DFT (r2SCAN) run on Rh3Ni3Ru2Al8 in P4/mmm, +0.5% biaxial strain in the (001) plane finished: density of states N(E) averaged over approximately E_F ± 0.4 eV = 0.329 states/eV per atom, strain energy per atom = 0.727 meV atom⁻¹, ⟨σ_∥⟩ (tension positive) = 1.704 GPa
HLE17 run on W2V2S5Te3 in P3m1 (remark: doubtful) finished: density of states N(E) averaged over approximately E_F ± 0.4 eV = 0.272 states/eV per atom, largest local spin magnetic moment μ_spin = 1.896 μB
EV93 run on calcium ferrite-type CaAl2O4 in Pnma, at 4 GPa finished: electron band mass = 0.92 m_e
DFT-PBEsol run on Mn₂Pt₅Co in P3m1 finished: a = 2.733 Å, length of lattice vector c = 17.49 Å, D_calc = 16.79 g/cm3, average nearest-neighbor distance = 2.597 Å, smallest first-neighbour distance of cobalt = 2.443 Å, longest Co bond length in the first coordination shell = 2.733 Å
DFT (LDA) run on CoAgCuAl₅ in P3m1 finished: density of states N(E) averaged over approximately E_F ± 0.2 eV = 0.321 states/eV per atom
DFT-PBEsol run on Pd₄CuAgSn₂ in P4/nmm (remark: doubtful) finished: extinction coefficient k at 589 nm = 2.518
WC run on hexagonal zirconium monoxide, at 20 GPa finished: density of states N(E) averaged over approximately E_F ± 0.2 eV = 0.038 states/eV per atom
DFT (r2SCAN) run on TiCr₂Co₉ in P4/mmm finished: stiffness matrix element C33 = 425.4 GPa, stiffness matrix element C44 = 206.2 GPa, isotropic Poisson ratio (VRH) = 0.247, speed of sound (longitudinal, polycrystalline) = 7.403 km s⁻¹, polycrystalline shear wave velocity = 4.293 km s⁻¹, Θ_D (elastic) = 648.1 K